| formula | space group | method | remark | energy difference ΔE with respect to the R-3m ordered configuration [meV atom⁻¹] |
|---|---|---|---|---|
| FeCo | No. 74 | EAM (force field) | - | 4.275 |
| AuPt | No. 227 | PBEsol | doubtful | 0.946 |